{"compound": "triclinic PbB2ZrS5O", "space_group": "P1, #1", "method": "DFT (LDA)", "conduction-band effective mass [m_e]": 0.46}
{"compound": "NaAgTe", "space_group": "P4/nmm", "method": "BEEF-vdW", "conduction-band effective mass [m_e]": 0.09}
{"compound": "rhombohedral ScCsTe2", "space_group": "R3m, #160", "method": "DFT-PBEsol", "conduction-band effective mass [m_e]": 0.58}
{"compound": "tetragonal CuK5O2Te", "space_group": "P4/mmm, #123", "method": "DFT-PBEsol", "conduction-band effective mass [m_e]": 0.57}
{"compound": "LuNbO4", "space_group": "F-43m", "method": "BEEF-vdW", "conduction-band effective mass [m_e]": 0.76}
{"compound": "monoclinic HgCd2MgS4", "space_group": "Pm, #6", "method": "rSCAN", "conduction-band effective mass [m_e]": 0.18}
{"compound": "rhombohedral MoV2TaO6", "space_group": "R3, #146", "method": "DFT-r2SCAN", "remark": "doubtful", "conduction-band effective mass [m_e]": 1.27}
{"compound": "Zn2SnSiSb2P2", "space_group": "P1", "method": "DFT-r2SCAN", "conduction-band effective mass [m_e]": 0.32}
{"compound": "rhombohedral ZnMgSe2", "space_group": "R3m, #160", "method": "DFT-PBEsol", "conduction-band effective mass [m_e]": 0.12}
{"compound": "monoclinic HfCu2Ba2SeS4", "space_group": "C2/m, #12", "method": "HISS", "conduction-band effective mass [m_e]": 0.47}
{"compound": "tetragonal ScLiK2I2Br4", "space_group": "I4/m, #87", "method": "DFT-r2SCAN", "remark": "doubtful", "conduction-band effective mass [m_e]": 2.70}
{"compound": "monoclinic Ba4AsSe2Br", "space_group": "P2/m, #10", "method": "DFT-r2SCAN", "conduction-band effective mass [m_e]": 0.42}
{"compound": "cubic OsTaLiSi", "space_group": "F-43m, #216", "method": "DFT-r2SCAN", "conduction-band effective mass [m_e]": 0.33}
{"compound": "tetragonal Rb2SeCl4I2", "space_group": "I4/m, #87", "method": "r²SCAN+D4", "conduction-band effective mass [m_e]": 0.40}
{"compound": "rhombohedral PtNa2I6", "space_group": "R-3, #148", "method": "DFT-r2SCAN", "conduction-band effective mass [m_e]": 1.57}
{"compound": "rhombohedral AgCaBaNaBr6", "space_group": "R3, #146", "method": "rev-vdW-DF2", "conduction-band effective mass [m_e]": 0.35}
{"compound": "TlInSe2O6F2", "space_group": "Pm", "method": "DFT-PBEsol", "conduction-band effective mass [m_e]": 0.67}
{"compound": "monoclinic InKRb2I3Br", "space_group": "Pm, #6", "method": "mTASK", "remark": "doubtful", "conduction-band effective mass [m_e]": 0.86}
{"compound": "rhombohedral ZnSc2O4", "space_group": "R3m, #160", "method": "r²SCAN+D3(BJ)", "conduction-band effective mass [m_e]": 0.79}
{"compound": "monoclinic Cd3Mg2Se3S2", "space_group": "Cm, #8", "method": "SCAN+rVV10", "conduction-band effective mass [m_e]": 0.17}
{"compound": "kesterite CdCu2GeS4", "space_group": "I-4, #82", "method": "vdW-DF-C09", "conduction-band effective mass [m_e]": 0.08}
{"compound": "monoclinic Pb2CaSrTeSe2S", "space_group": "Pm, #6", "method": "DFT-r2SCAN", "conduction-band effective mass [m_e]": 0.25}
{"compound": "cubic Al2RuTi", "space_group": "F-43m, #216", "method": "WC", "conduction-band effective mass [m_e]": 0.42}
{"compound": "HgZn3TeS3", "space_group": "Cm", "method": "WC", "conduction-band effective mass [m_e]": 0.11}